DFT results

When a vacancy on the O sublattice in LiVO₂(TeO₃) (space group P2₁2₁2₁, no. 19) (on the 4a site, fractional coordinates 0.18, 0.68, 0.08) is calculated with r²SCAN with HSE06 band edges (remark: further charges may be stable), the emission width at 300 K (hole capture at charge +1) is 0.62 eV.
We ran HSE06 on a (101̄0) slab of boron oxide-I (B termination above O (out of BO₂) and O, from the bulk band edges) and found that its electron affinity is 1.22 eV.
When a C–Zr defect pair (C_O–Zr_Ga) in monoclinic gallium oxide is calculated with HSE06 (remark: C_O–Zr_Ga(+5) has rearranged away from the named sites; C_O–Zr_Ga(+5) may not be converged), the binding energy (positive if they attract) (C_O(+4) + Zr_Ga(+1) → C_O–Zr_Ga(+5)) is -1.71 eV.
When the (001) surface of Cs2GeSe3 (space group C2/m) (ending in half a plane of Se over CsGe) is calculated with r²SCAN+rVV10, the surface energy is 0.37 J/m².
We ran r²SCAN with HSE06 band edges on substitutional La on the Ba site in Ba₂Cu₂Cd₂S₅ (space group C2/m, no. 12) (at the defect's most favorable μ limit) and found that its formation energy with Fermi level at valence band top (charge +1) is 0.10 eV.
We ran PBE0 on B on Si's site next to interstitial O in beta-Si3N4 (space group P63/m) (remark: B_Si–O_i(+1) can rearrange into a lower defect; B_Si–O_i can rearrange into a lower defect) and found that its binding energy (positive if they attract) (B_Si(0) + O_i(+1) → B_Si–O_i(+1)) is 1.42 eV.
When a S–Si defect pair (S_N–Si_B) in cubic boron nitride is calculated with PBE0, the binding energy (positive if they attract) (S_N(+1) + Si_B(+1) → S_N–Si_B(+2)) is -2.12 eV, the binding energy (positive if they attract) (S_N(+1) + Si_B(0) → S_N–Si_B(+1)) is -0.54 eV and the binding energy (positive if they attract) (S_N(+1) + Si_B(-1) → S_N–Si_B(0)) is 0.43 eV.
We ran r2SCAN on a (110) slab of pyrite-type copper ditelluride (a half-occupied layer of Te termination above CuTe, Te and CuTe) and found that its tensile surface stress averaged over directions is 0.8 N/m.
When a random alloy of Cd0.875Fe0.125Se (space group P63mc) is calculated with r²SCAN+rVV10, the mixing energy is 7.9 meV/atom, the interaction parameter is 0.145 eV per shared site, the density is 5.54 g/cm³ and the volume above Vegard's law is 0.2 %.
When Y vacancy in YSc2N3 (space group P-3m1) is calculated with r²SCAN with HSE06 band edges, the transition level above valence band (+3/-3) is 0.20 eV and the transition level below conduction band (+3/-3) is 0.72 eV.
When As on Al's site in CuAu-ordered InAlAs2 (space group P-4m2) is calculated with r²SCAN+rVV10 with HSE06 band edges, the emission width at 300 K (electron capture at charge +1) is 0.23 eV.
When antisite W on the Sr sublattice in tristrontium tungstate (space group R3̄, no. 148) is calculated with r²SCAN with HSE06 band edges (remark: further charges may be stable), the unpaired electrons (charge +4) is 0.00 and the unpaired electrons (charge +3) is 1.
When a (100) slab of CaLaFe₂O₆ (space group Pmn2₁, no. 31) (2 O termination above 2 Fe, from the bulk band edges) is calculated with r2SCAN, the electron affinity is 5.08 eV.
We ran HSE06 on the (001) surface of Ca2SnO2S2 (space group C2/m) (ending in S over Ca, from the bulk band edges) and found that its ionization potential is 5.49 eV.
When substitutional Li on the Be site in Ag₂BeSnS₄ (space group I4̄, no. 82) is calculated with r²SCAN with HSE06 band edges, the unpaired electrons (charge +1) is 0.00, the unpaired electrons (charge 0) is 1 and the unpaired electrons (charge -1) is 0.00.
When a self-trapped hole (STH) in C₄H₂Cl₂N₄O₂ (space group C2/c, no. 15) is calculated with r²SCAN+rVV10, the trapping energy is 0.08 eV, the level above valence band is 0.36 eV and the distortion energy is 0.28 eV.
We ran r²SCAN with HSE06 band edges on Rh on In's site in ZnInGaO4 (space group R3m) (in the growth that favours it most) and found that its formation energy with Fermi level at valence band top (charge +3) is -0.90 eV, its formation energy with Fermi level at valence band top (charge +2) is -1.79 eV, its formation energy with Fermi level at valence band top (charge +1) is -1.21 eV and its formation energy with Fermi level at valence band top (charge 0) is 0.15 eV.
We ran RPA+ on HSE06's orbitals on K migration by the interstitial mechanism in GeO2 (α-quartz, charge +1) (remark: this method missed its lab check) and found that its migration barrier (along [0 0 1]) is 0.25 eV.
When a (010) slab of y-yttrium disilicate (a half-occupied layer of Y termination above 2 O, from the bulk band edges) is calculated with HSE06, the ionization potential is 5.55 eV.
When a (101̄0) slab of Ba₃InCl₃F₆ (space group P6₃/m, no. 176) (Cl termination above Ba and 2 F) is calculated with r2SCAN, the surface energy is 0.31 J/m².
When paired Cu-on-Sb and Sb-on-Cu antisites in epsilon-tricopper antimonide (charge: 0) is calculated with r2SCAN, the energy to exchange two nearby atoms is 0.85 eV.
We ran r2SCAN on Ba2Cu2FeF12 (space group P-1) and found that its net magnetic moment is 0.00 μB per atom.
We ran r2SCAN on a (112̄1) slab of NbMnGe (space group P6̄2m, no. 189) (2 Ge termination above 2 Nb) and found that its work function is 4.49 eV.
When a (001) slab of Fe₃Co₄Ge (space group P4/mmm, no. 123) (a half-occupied layer of FeGe termination above 2 Co) is calculated with r2SCAN, the work function is 4.19 eV.